- ferroelectric orthorhombic hafnium oxide, substitutional W on the Hf site (WHf), charge -1, spin 3/2, about C1 symmetry, nucleus: Hf with 7 O at 2.04 to 2.23 Å, 3.41 Å from the atom with the most spin: HSE06 hybrid DFT (remark: hardly checked against measurements for such a metal; the electron may be partly the host's own; the isotropic part lacks core polarization) isotropic hyperfine coupling constant of ¹⁷⁷Hf 4.14 MHz, ¹⁷⁷Hf anisotropic hyperfine parameter b (A∥ = a + 2b) 0.19 MHz